DFT results

Compound & Space group & Case & Method & Remark & Calculated band gap [eV] & measured \\
\hline
trigonal Ag2 Cd2 La1 P4 Sc1 & P3m1 & superlattice, 2/2 stacking & r²SCAN & - & 0.75 & - \\
tetragonal Ge1 Hf1 Ti1 & P4/nbm & superlattice, 2/2 stacking & PBEsol & - & 0.00 & - \\
tetragonal Co2 Ir2 Rh1 & P4/m & superlattice, 1/1 stacking & PBEsol+DMFT & - & 0.00 & - \\
Ga1 In1 S1 Se2 & - & two-dimensional (2D) nanosheet, parallel bilayer, Se-on-Se stacking & LAK & doubtful: so small a gap may close between the k-points & 0.03 & - \\
monoclinic Au3 Cu3 Pt2 & P2/m & superlattice, 1/1 stacking & OFR2 & - & 0.00 & - \\
monoclinic yttrium fluoroselenide & C2/m & - & PBEsol & - & 2.30 & - \\
orthorhombic Fe1 Ru1 Ta6 & Amm2 & superlattice, 1/1 stacking & HSE06 & - & 0.00 & - \\
rock-salt InSe & Fm-3m & - & HSE06 & - & 0.00 & InSe (hexagonal): band gap 1.32 eV (30 K) \\
YBiO4 & C2/c & - & DD-RSH-CAM+SOC & - & 3.60 & - \\
Ba2ScBiN6 & P4/mmm & 2 + 2 superlattice & r2SCAN+SOC & - & 0.00 & - \\
monoclinic Cs2 Ni1 Rh1 S4 & P2/m & superlattice, 1/1 stacking & SOGGA & - & 0.00 & - \\
tetragonal Cd1 Sb2 Sr1 & P4/nmm & - & r²SCAN & - & 0.00 & - \\